Simulation summary

Task: estimate the r2SCAN result for hexagonal LaNi₃Cu₂ (space group #191).
Answer: colour CIELAB (L*) 81, colour CIELAB (a*) -1, colour CIELAB (b*) 6 and colour CIELAB (C*) 6

Task: estimate the r2SCAN result for monoclinic Zr₃NbBi (space group #12).
Answer: unscreened plasma energy of free electrons 2.58 eV, least unscreened plasma energy over polarisations 2.06 eV, lowest plasmon 17.09 eV, sunlight absorbed by an opaque piece 42 %, daylight through a 10 nm film 19 % and width of hyperbolic range 0.00 eV

Q: What does r2SCAN give for monoclinic TeO₂ (space group #5)?
A: The gap slope with pressure is -34.6 meV/GPa, the calculated gap slope with log volume is 0.88 eV, the calculated least direct gap slope with log volume is 1.06 eV and the hydrostatic bulk modulus is 25.4 GPa.
In experiments on TeO2 (P41212), the bulk modulus is 46 GPa.

Task: estimate the r2SCAN result for monoclinic Ca₃IrGa₃ (space group #12).
Answer: absorption of a small sphere in water (400 to 700 nm) 24 μm²/μm³ and absorption of a small sphere in water (700 to 1350 nm) 7.0 μm²/μm³

Task: estimate the r2SCAN result for monoclinic MnRhS₄ (space group #14).
Answer: interband ε2 (3 eV) 17 and interband ε2 (5 eV) 11

Task: estimate the r2SCAN+U shifted to the HSE06 gap result for monoclinic Ni₃(PO₄)₂ (space group #14).
Answer: onset of direct absorption at 1 per μm 4.79 eV, calculated onset above band gap 0.11 eV, onset of direct absorption at 10 per μm 5.44 eV, direct absorption at 589 nm 0.00 per μm and efficiency of an ideal solar cell 0.5 μm thick by direct absorption 0.0 %

Task: estimate the r2SCAN+rVV10 shifted to the HSE06 gap result for monoclinic YInI₆ (space group #5).
Answer: calculated onset above band gap 0.19 eV, onset of direct absorption at 10 per μm 2.79 eV, direct absorption at 589 nm 0.00 per μm and efficiency of an ideal solar cell 0.5 μm thick by direct absorption 10.2 %

Task: estimate the r2SCAN result for trigonal ordered Sr₀.₅Ca₀.₅PtZn (space group #164).
Answer: resistivity times mean free path along worst axis 32.2 ×10⁻¹⁶ Ω m²

Q: What does r2SCAN+rVV10 give for orthorhombic CuInSb₂Se₅ (space group #36)?
A: The calculated band gap is 0.45 eV.

Task: estimate the r2SCAN result for tetragonal Sc₃Pd₁₂Zn (space group #123).
Answer: reflectance (450 nm) 69 %, reflectance (550 nm) 59 %, reflectance (633 nm) 49 % and reflectance (650 nm) 48 %

Q: What does r2SCAN give for orthorhombic CaLa₂Pd (space group #63)?
A: The formation energy is -0.39 eV per atom.

Task: estimate the r2SCAN result for tetragonal NpFeRh₂ (space group #123).
Answer: interband ε2 (3 eV) 17 and interband ε2 (5 eV) 15

Q: What does r2SCAN give for orthorhombic Pd₃Au₂Zn (space group #65)?
A: The reflectance (450 nm) is 53 %, the reflectance (550 nm) is 60 %, the reflectance (633 nm) is 64 % and the reflectance (650 nm) is 65 %.

Q: What does r2SCAN give for orthorhombic LaNiCu (space group #51)?
A: The elastic constant (C11) is 112 GPa, the elastic constant (C12) is 56.6 GPa, the elastic constant (C13) is 92.9 GPa, the elastic constant (C22) is 93.2 GPa, the elastic constant (C23) is 59.3 GPa and the elastic constant (C33) is 116 GPa.

Q: What does r2SCAN give for tetragonal Sc₂RhGa (space group #123)?
A: The mean Bader charge (Sc) is 1.52 e, the mean Bader charge (Rh) is -1.80 e and the mean Bader charge (Ga) is -1.23 e.

Task: estimate the r2SCAN+rVV10 result for orthorhombic C₆H₈Cl₈N₄Pt (space group #58).
Answer: cohesive energy with spin-orbit coupling 4.08 eV/atom